Task: estimate the r2SCAN result for perovskite TiCaO3 (space group Pnma).
Answer: elastic constant C11 329 GPa, elastic constant C12 113 GPa, elastic constant C13 132 GPa, elastic constant C22 349 GPa, elastic constant C23 114 GPa and elastic constant C33 323 GPa

Task: estimate the r²SCAN+U result for MnTaVO6 (space group P-31c).
Answer: elastic constant C11 308 GPa, elastic constant C12 141 GPa, elastic constant C13 63.0 GPa, elastic constant C33 152 GPa, elastic constant C44 48.5 GPa and elastic constant C15 -2.9 GPa

Task: estimate the r²SCAN+rVV10 result for LaSrSe2F (space group P4/nmm) (remark: elastically unstable).
Answer: elastic constant C11 101 GPa, elastic constant C12 36.1 GPa, elastic constant C13 37.7 GPa, elastic constant C33 74.2 GPa, elastic constant C44 -7.3 GPa and elastic constant C66 41.9 GPa

Q: What does r2SCAN give for Al8Rh2Ru (space group Immm)?
A: The elastic constant C44 is 117 GPa, the elastic constant C55 is 99.8 GPa and the elastic constant C66 is 70.6 GPa.

Q: What does r2SCAN give for VNb2B6 (space group P6/mmm)?
A: The elastic constant C11 is 641 GPa, the elastic constant C12 is 114 GPa, the elastic constant C13 is 178 GPa, the elastic constant C33 is 449 GPa and the elastic constant C44 is 230 GPa.

Task: estimate the r2SCAN result for SnZn5La2 (space group Cmcm).
Answer: elastic constant C11 131 GPa, elastic constant C12 39.6 GPa, elastic constant C13 46.5 GPa, elastic constant C22 131 GPa, elastic constant C23 29.5 GPa and elastic constant C33 146 GPa

Task: estimate the r²SCAN+rVV10 result for C12H14N2O3S (space group P-1).
Answer: elastic constant C45 -1.1 GPa, elastic constant C46 -1.4 GPa and elastic constant C56 2.4 GPa

Q: What does r2SCAN give for Ca2Ir3AlSi4 (space group P-4m2)?
A: The elastic constant C11 is 172 GPa, the elastic constant C12 is 113 GPa, the elastic constant C13 is 124 GPa, the elastic constant C33 is 224 GPa, the elastic constant C44 is 59.5 GPa and the elastic constant C66 is 36.3 GPa.

Q: What does r2SCAN give for NaRbSeO3 (space group P-3m1)?
A: The elastic constant C11 is 78.8 GPa, the elastic constant C12 is 23.8 GPa, the elastic constant C13 is 8.7 GPa, the elastic constant C33 is 79.4 GPa, the elastic constant C44 is 9.8 GPa and the elastic constant C14 is -2.0 GPa.

Task: estimate the r2SCAN result for BiCoMg14 (space group P-6m2).
Answer: elastic constant C11 74.0 GPa, elastic constant C12 33.0 GPa, elastic constant C13 22.3 GPa, elastic constant C33 77.8 GPa and elastic constant C44 18.6 GPa

Q: What does r2SCAN give for ThV2O7·2H2O (space group P-1)?
A: The elastic constant C24 is 12.3 GPa, the elastic constant C25 is 0.2 GPa, the elastic constant C26 is -0.6 GPa, the elastic constant C34 is 17.6 GPa, the elastic constant C35 is -2.8 GPa and the elastic constant C36 is -3.6 GPa.

Q: What does r2SCAN give for Ir8ZrY3 (space group R3m)?
A: The elastic constant C11 is 378 GPa, the elastic constant C12 is 157 GPa, the elastic constant C13 is 148 GPa, the elastic constant C33 is 370 GPa, the elastic constant C44 is 84.8 GPa and the elastic constant C14 is -17.8 GPa.

Q: What does r²SCAN+rVV10 give for Ba2BiAs2 (space group Immm)?
A: The elastic constant C44 is 17.4 GPa, the elastic constant C55 is 36.4 GPa and the elastic constant C66 is 10.8 GPa.

Task: estimate the r2SCAN result for Y3Ru2Ge3 (space group Cmcm).
Answer: elastic constant C11 197 GPa, elastic constant C12 85.5 GPa, elastic constant C13 61.0 GPa, elastic constant C22 160 GPa, elastic constant C23 58.5 GPa and elastic constant C33 210 GPa

Task: estimate the r2SCAN result for TlCdN3O6 (space group R3).
Answer: elastic constant C15 0.2 GPa

Task: estimate the r2SCAN result for CuNi2Y2 (space group C2/c).
Answer: elastic constant C44 25.6 GPa, elastic constant C55 36.8 GPa, elastic constant C66 21.4 GPa, elastic constant C15 -12.5 GPa, elastic constant C25 12.8 GPa and elastic constant C35 -3.8 GPa

Task: estimate the r2SCAN result for Ir3V2Mg (space group P4/mmm).
Answer: elastic constant C11 438 GPa, elastic constant C12 83.1 GPa, elastic constant C13 155 GPa, elastic constant C33 283 GPa, elastic constant C44 132 GPa and elastic constant C66 87.2 GPa

Task: estimate the r²SCAN+rVV10 result for C4H8BF4LiO (space group P21/c).
Answer: elastic constant C11 18.5 GPa, elastic constant C12 7.8 GPa, elastic constant C13 6.9 GPa, elastic constant C22 27.8 GPa, elastic constant C23 7.3 GPa and elastic constant C33 19.9 GPa

Q: What does r2SCAN give for Pt2LaSr (space group P2_1/m)?
A: The elastic constant C46 is 0.2 GPa.

Task: estimate the r2SCAN result for Ga2Ca2BaGe2 (space group Immm).
Answer: elastic constant C11 114 GPa, elastic constant C12 16.5 GPa, elastic constant C13 22.4 GPa, elastic constant C22 87.4 GPa, elastic constant C23 28.3 GPa and elastic constant C33 106 GPa

Task: estimate the r2SCAN result for Nb5TiC4 (space group C2/m).
Answer: elastic constant C11 392 GPa, elastic constant C12 133 GPa, elastic constant C13 176 GPa, elastic constant C22 449 GPa, elastic constant C23 141 GPa and elastic constant C33 373 GPa

Q: What does r²SCAN+rVV10 give for NaBaBi (space group P-62m)?
A: The elastic constant C11 is 45.4 GPa, the elastic constant C12 is 13.4 GPa, the elastic constant C13 is 17.3 GPa, the elastic constant C33 is 57.1 GPa and the elastic constant C44 is 23.8 GPa.

Q: What does r2SCAN give for Sb2(SO4)3 (space group R-3) (remark: elastically unstable)?
A: The elastic constant C11 is 26.7 GPa, the elastic constant C12 is 25.2 GPa, the elastic constant C13 is 4.5 GPa, the elastic constant C33 is 15.6 GPa, the elastic constant C44 is 5.1 GPa and the elastic constant C14 is -2.9 GPa.

Task: estimate the r2SCAN result for V3PdO9 (space group C2/c).
Answer: elastic constant C11 65.1 GPa, elastic constant C12 30.0 GPa, elastic constant C13 14.7 GPa, elastic constant C22 81.1 GPa, elastic constant C23 27.0 GPa and elastic constant C33 46.8 GPa